First-principles data

triclinic Mg9S8Cl14 (space group P-1, no. 2) by r²SCAN -> self-trapped hole (STH) binding energy 1.15 eV, depth of the in-gap state of the self-trapped hole 1.98 eV
triclinic GdMg3(BF4)8 (space group P-1, no. 2) by HSE -> theoretical smallest direct gap 2.32 eV
rhombohedral PdZr8As4Te8 (space group R-3m, no. 166) by r²SCAN -> formation energy -1.13 eV/atom
ZrSiSb (space group P4/nmm) by vdW-DF-cx -> formation energy -0.67 eV/atom
cubic Rb8K8Na7InAl8F48 (space group Fm-3m, no. 225) by r²SCAN -> G 28 GPa, modulus of elasticity 72 GPa
rhombohedral Mg2Pd4InSn (space group R-3m, no. 166) by r²SCAN -> atomic volume 16.6 Å³ per atom
GaPaSe4 (space group C2/m) by DD-r2SCANH with spin-orbit coupling -> theoretical bandgap energy 2.43 eV
tetragonal ordered Mg0.5Zn1.5NbIr (space group I-42d, no. 122), (001) face by r²SCAN -> surface formation energy 1.79 J m⁻²
monoclinic LiYSnWO6 (space group P21, no. 4), (001) face by r²SCAN -> surface formation energy 0.28 J m⁻²
monoclinic HfV3O9 (space group Cc, no. 9) by r2SCAN+U (remark: the magnetic order is undecided) -> maximum magnetic moment on an individual atom 0.58 μ_B, net magnetization 0.05 T, energetic preference for ferromagnetism over the lowest-lying alternative ordering 0.0 meV per magnetic atom
rhombohedral HfSi2N4 (space group R-3m, no. 166) by r²SCAN -> atomic volume 11.2 Å³ per atom
tetragonal HfPt6Ag (space group P4/mmm, no. 123) by r²SCAN -> mass density 19.06 g/cm³, decomposition energy (negative if stable) 15 meV atom⁻¹, DOS at E_F 0.97 per eV per atom
tetragonal Ba3Cu2Sc2O5Te2 (space group I4/mmm, no. 139), (001) face by r²SCAN (remark: may be polar) -> surface formation energy 1.19 J m⁻²
CuCrO4 (space group Cmcm) by r2SCAN+U -> bulk elastic modulus 82 GPa
monoclinic Na2CdSiSe4 (space group Pc, no. 7) by HSE -> theoretical smallest direct gap 3.20 eV, theoretical E_gap with SO coupling 2.94 eV
MgSc2AlO5F (space group R3m) by HSE06+D3 -> magnetization M 0.00 Bohr magnetons per atom